DFT results

monoclinic AsClCo2O4 in P2_1/m, molybdenum dopant on an arsenic site, substitution level 1/4
functional: vdW-DF-cx
remark: doubtful: it includes the strain energy of another functional's geometry
substitution energy: -3.63 eV